With DFT (r2SCAN), we obtain for Ru2SiO6 (Pnma) a cell volume per atom of 10.8 Å³/atom.

With DFT (r2SCAN), we obtain for LiSrCuO$_{2}$ (#139) a cell volume per atom of 14.2 Å³/atom.

Calculations on Ni$_{2}$Sc$_{2}$O$_{5}$ (#164) with r²SCAN+U yield a cell volume per atom of 11.3 Å³/atom.

Calculations on Ba$_{2}$Ag$_{2}$WTe$_{5}$ (#1) with DFT (r2SCAN) yield a cell volume per atom of 33.1 Å³/atom.

With r²SCAN+rVV10, we obtain for IrO$_{3}$F (#2) a cell volume per atom of 13.0 Å³/atom.

Calculations on In$_{4}$As$_{2}$Se$_{3}$ (#9) with r²SCAN+rVV10 yield a cell volume per atom of 29.0 Å³/atom.

With DFT (r2SCAN), we obtain for silver hexafluorotitanate (#136) a cell volume per atom of 15.4 Å³/atom.

Calculations on barium hexafluoroantimonate (#2) with r²SCAN+rVV10 yield a cell volume per atom of 13.9 Å³/atom.

With DFT (r2SCAN), we obtain for Cu$_{2}$TaO$_{3}$ (#1) a cell volume per atom of 13.1 Å³/atom.

With r²SCAN+rVV10, we obtain for TiTa2O7 (C2/c) (no spin) a cell volume per atom of 11.3 Å³/atom.

Calculations on LiNi$_{2}$B$_{2}$ (#127) with DFT-PBEsol yield a cell volume per atom of 8.2 Å³/atom.

With DFT (r2SCAN), we obtain for Cu$_{2}$CoSiTe$_{4}$ (#121) a cell volume per atom of 25.9 Å³/atom.

Calculations on MnFeF$_{6}$ (#15) with r²SCAN+U yield a cell volume per atom of 12.6 Å³/atom.

With DFT (r2SCAN), we obtain for CaYCuO$_{3}$ (#57) a cell volume per atom of 14.9 Å³/atom.

With DFT (r2SCAN), we obtain for BaGeO$_{2}$ (#2) a cell volume per atom of 18.3 Å³/atom.

Calculations on BaCa$_{2}$O$_{3}$ (#12) with DFT (r2SCAN) yield a cell volume per atom of 16.2 Å³/atom.